{"formula": "Si(001) 2x1 (rest of the surface covered with Cl)", "case": "reaction Si3H8(g) → Si2H5* + SiH3* (dissociative adsorption) at the two atoms of one dimer (bare Si and bare Si), periodic cell with a 2.36 nm² cross section", "xc": "r²SCAN+rVV10", "length of the new Si-Si bond in the product (shorter of two) [Å]": 2.35, "length of the new Si-Si bond in the product (longer of two) [Å]": 2.35}
{"formula": "clean Si0.75Ge0.25(001)-(2×1) strained to Si (−1.0%)", "case": "reaction SiH2Cl2(g) → SiHCl2* + H* (dissociative adsorption) at the two atoms of one dimer (bare Si and bare Si), 2.36 nm² slab cell", "xc": "r²SCAN+rVV10", "remark": "one random arrangement of the alloy", "length of the new Si-Si bond in the product [Å]": 2.33, "length of the new H-Si bond in the product [Å]": 1.49}
{"formula": "bare Si(001)-2×1 surface with one C atom buried just below the reaction site", "case": "reaction Si2H6(g) → Si2H5* + H* (dissociative adsorption) at the two atoms of one dimer (bare Si and bare Si), 2.36 nm² slab cell", "xc": "r²SCAN+rVV10", "length of the new Si-Si bond in the product [Å]": 2.35, "length of the new H-Si bond in the product [Å]": 1.49}
{"formula": "clean (2×1)-reconstructed Si0.5Ge0.5(001)", "case": "reaction SiH2Cl2(g) → SiHCl2* + H* (dissociative adsorption) at the two atoms of one dimer (bare Si and bare Si), 2.46 nm² slab cell", "xc": "r²SCAN+rVV10", "remark": "one random arrangement of the alloy", "length of the new Si-Si bond in the product [Å]": 2.32, "length of the new H-Si bond in the product [Å]": 1.49}